Simulation summary

Crystal; Space group; Case; Theory; Remark; Highest Γ-point phonon frequency [1/cm]
VFe3; Pm-3m, no. 221; +1% [111] uniaxial strain; DFT-PBEsol; "doubtful; without LO-TO splitting"; 330
MoRu3Si2; P4/mmm, no. 123; -; DFT-r2SCAN; without LO-TO splitting; 436
Y3Co2Ga; P4/mmm, no. 123; -; HSE03; without LO-TO splitting; 183
V8Pd; I4/mmm, no. 139; -; DFT-r2SCAN; without LO-TO splitting; 331